First-principles data

crystal	symmetry	system	functional	remark	phonon-limited resistivity at 300 K [μΩ cm]	measured
LiCuZn₂	Immm	-	DFT (PBEsol)	-	4.5	-
TiNi₂B₂	I4/mmm	-	DFT (r2SCAN)	-	14.9	-
ordered Ba₀.₅Sr₀.₅Ga₂	F4̄3m	-	DFT (r2SCAN)	-	44.6	-
YRhBC	P4/nmm	-	DFT (PBEsol)	-	13.6	-
Mo₂Ge	I4/mmm	-	DFT (PBEsol)	-	35.0	-
ZrWN	P31m	lattice parameters set to TiWN values	DFT (r2SCAN)	-	23.7	-
Mg₅Au	P4/mmm	-	DFT (PBEsol)	-	6.8	-
Y2AuCu	Amm2	-	DFT (r2SCAN)	-	34.7	-
LaMo2Si2C	P4/mmm	-	DFT (r2SCAN)	-	51.4	-
Zr₂O	Pnnm	-	DFT (r2SCAN)	-	34.8	-
ScZrAu₆	P4/mmm	lattice parameters set to ScZrRh₆ values	DFT (PBEsol)	-	41.3	-
NbTaWMo	Pmmm	-	DFT (r2SCAN)	-	4.9	-
ordered Zr₀.₂₅Ti₀.₇₅Cu	P4mm	lattice parameters set to ZrTi₃Au₄ values	DFT (r2SCAN)	-	42.5	-
Mg₂NiAg	Fm3̄m	-	DFT (r2SCAN)	-	5.2	-
MgPt₂Al	I4/mmm	-	DFT (r2SCAN)	-	4.4	-
NbTiMo₄	P3m1	-	DFT (r2SCAN)	-	10.0	-
rock-salt ZrC	Fm-3m	-	DFT (PBEsol)	-	16.2	resistivity 42 μΩ cm (298 K)
Li₃Zn	Fm3̄m	-	DFT (PBEsol)	doubtful: two programs disagree under PBEsol	19.5	-
IrRh2Al3	Cmmm	-	DFT (PBEsol)	-	4.9	-
CdNi₂Ga	P4/mmm	lattice parameters set to MgNi₂Ga values	DFT (PBEsol)	-	8.3	-
V2AgGa	P4/mmm	-	DFT (PBEsol)	-	26.5	-
Nb4InGeN2	P-6m2	-	DFT (r2SCAN)	-	46.5	-
YPd₇	Fm3̄m	-	DFT (r2SCAN)	-	11.5	-
LaMgAuAg	R3m	-	DFT (r2SCAN)	-	22.3	-